lithium niobite (LiNbO2), phosphorus at the oxygen position (P_{O}), site fraction 1/16 by WC (remark: doubtful: it includes the strain energy of another functional's geometry) -> substitution energy 6.04 eV